{"formula": "C2H6 adsorbed on bare θ-TaN(0001), ending in Ta", "case": "coverage 1.12 per nm², intact", "xc": "r²SCAN+rVV10", "remark": "the surface is metastable, as it has a lower form", "minimum C-Ta distance between adsorbate C and surface Ta [Å]": 2.73, "minimum H-Ta distance between adsorbate H and surface Ta [Å]": 2.29, "largest C-H bond length change upon adsorption [Å]": 0.030, "largest change in C-C bond length on adsorption [Å]": -0.007}